MgZnGe2O6 (space group R3), +1.6% axial strain along [0001] at fixed cross-section by SevenNet-0 (machine-learned potential) -> energy relative to the unstrained cell 1.926 meV/atom, uniaxial stress, positive in tension 3.713 GPa